With MACE-MPA-0 (machine-learned potential), we obtain for BaCo2SbAsO8 (R3) (remark: without LO-TO splitting) a highest zone-center phonon of 831 cm-1.